First-principles data

| formula | space group | case | functional | remark | result |
|---|---|---|---|---|---|
| Cu8Fe | I4/mmm | (100)-oriented surface, 7.6 Å thick | EV93 | not the ground state | net magnetization 0.33 μB per atom |
| AuMg2Ba | Cmcm | (001)-oriented surface, 12.6 Å thick | PBEsol | - | work function 3.20 eV |
| LuSeO3F | P21/m | (010)-oriented surface, 3.4 Å thick | HISS | - | computed direct gap Eg,dir 6.420 eV |
| Pt3Al3Nb2 | Pmmn | - | r2SCAN+D3(BJ) | - | formation enthalpy -0.62 eV atom⁻¹ |
| Pd4TaMg3 | P4/mmm | (110)-oriented surface, 10.3 Å thick | r²SCAN | - | surface formation energy 1.47 J m-2 |
| HfPt2S3Se3 | P3m1 | neutral S-on-Pt antisite (next to 6 S), 36-atom cell, from the pure elements | rev-vdW-DF2 | doubtful: it includes the strain energy of another functional's geometry | energy of formation 2.34 eV |
| KGeF3 | - | slab model of the (100) surface, thickness t ≈ 14 Å (ordered-cell indices), Cs substitution at the outermost K sites | HISS | - | computed direct gap Eg,dir 4.915 eV |
| HfGeO4 (hafnium germanate) | C2/c | Ta dopant on a Hf site (Ta_Hf), substitution level 1/4 | LDA | - | cell spin magnetic moment 1 Bohr magnetons; maximum local spin moment 0.672 Bohr magnetons |
| Ir2VTiY | F222 | - | HSE06 | - | density of electronic states g(E) within roughly 0.4 eV on either side of the Fermi level 0.526 states/eV per atom |
| TiSe2 (titanium diselenide) | P63/mmc | two-dimensional (2D) nanosheet, 2 ML | r2SCAN+D3(BJ) | - | density of electronic states g(E) within roughly 0.2 eV on either side of the Fermi level 0.370 states/eV per atom |
| Mg3Si2 | P4/mbm | Al dopant on a Si site (Al_Si), substitution level 1/16 | PBEsol | - | density of electronic states g(E) within roughly 0.4 eV on either side of the Fermi level 0.283 states/eV per atom |
| ordered Sn0.5Ge0.5HfBr6 | C2/m | - | WC | doubtful: it includes the strain energy of another functional's geometry | energy of mixing ΔE_mix (reference states: SnHfBr6 and GeHfBr6, both in space group C2/m) 0.705 meV atom⁻¹ |
| MoPt2-type Pt2W | - | (010)-oriented surface, 5.9 Å thick | r2SCAN+SOC | - | work function 5.05 eV |
| Zn2CuP2O8 | P-1 | Hg dopant on a Zn site (Hg_Zn), substitution level 1/4 | PBEsol+U | - | cell spin magnetic moment 1.999 Bohr magnetons; maximum local spin moment 0.683 Bohr magnetons |
| Cu2RhBa | - | slab model of the (11-20) surface, thickness t ≈ 8 Å (ordered-cell indices), Ag substitution at the outermost Cu sites | HSE06 | - | work function 3.38 eV |
| Al2AgAu2La | P-3m1 | - | PBEsol | doubtful: it relaxed to a cell whose proportions differ from the given one's by over 8% | density of electronic states g(E) within roughly 0.4 eV on either side of the Fermi level 0.497 states/eV per atom |
| Ta2NbMo3 | P4/mmm | (110) surface, 9.0 Å film | r²SCAN | - | mean NN distance 2.721 Å; height difference between the highest and lowest nuclei in the film 6.768 Å; shortest interatomic distance 2.695 Å |
| Pd7CuP2 | I4/mmm | - | PBEsol | - | V/N 14.4 Å3/atom |
| Pb3Zr5Se | P63/mcm | S dopant on a Se site (S_Se), substitution level 1/4 | LDA | doubtful: it includes the strain energy of another functional's geometry | substitution energy E_sub -1.11 eV |
| MgCd2S3 | Cm | neutral Cd vacancy (site 2 of 4), 36-atom cell, from the pure elements | SOGGA | doubtful | energy of formation 4.24 eV |
| ordered BiI2.5Br0.5 | P1 | - | r2SCAN+D3(BJ) | - | V/N 42.4 Å3/atom |
| Sc4GaAl3N8 | Cm | neutral Ga interstitial, 32-atom cell, from the pure elements | LDA | doubtful: it includes the strain energy of another functional's geometry | energy of formation 4.85 eV |
| NiPd3Co3 | R3m | (11-20)-oriented surface, 3.9 Å thick | r²SCAN | - | net magnetization 1.16 μB per atom |
| IrSn4 | Ccce | (010) surface, 5.7 Å film | r²SCAN | - | work function 4.26 eV |